Simulation summary

La₂MoSTe₄ (space group Pm) | r2SCAN+D3(BJ) | density of states within about 0.4 eV of the Fermi energy: 0.622 states/eV per atom
WMo₅C₃ (space group Cm) | HSE06 | density of states within about 0.4 eV of the Fermi energy: 0.424 states/eV per atom
PdAu₄Al (space group Amm2), Ag on the Pd site, 1 in 6 | LDA | density of states within about 0.4 eV of the Fermi energy: 0.334 states/eV per atom
TiMo₃S₄Se₄ (space group P3m1), P on the S site (site 1 of 4), 1 in 16 | HSE06+D3(BJ) | density of states within about 0.4 eV of the Fermi energy: 0.084 states/eV per atom
VMo₂NbS₈ (space group Cm), neutral vacancy on the Mo sublattice (site 2 of 2), 24-atom cell | TASK (remark: doubtful: the cell, or its vacuum, may be too small for this result) | density of states within about 0.4 eV of the Fermi energy: 0.335 states/eV per atom
1T-PtSe2 (space group P-3m1), neutral Pt interstitial, 27-atom cell | HSE06+D3(BJ) | density of states within about 0.4 eV of the Fermi energy: 0.225 states/eV per atom
NiAl₂O₄ (space group I4₁/amd), Pb on the Al site, 1 in 8 | HSE06 | density of states within about 0.4 eV of the Fermi energy: 0.058 states/eV per atom | spin polarization around the Fermi energy: -47.23 % | total spin magnetic moment of the cell: 8.994 μB | largest single-site spin moment (m_max): 1.731 μB
FeBiO4 (space group I41md), neutral Bi vacancy, 36-atom cell | BEEF-vdW | density of states within about 0.4 eV of the Fermi energy: 0.240 states/eV per atom | spin polarization around the Fermi energy: 29.64 % | total spin magnetic moment of the cell: 19.01 μB | largest single-site spin moment (m_max): 2.892 μB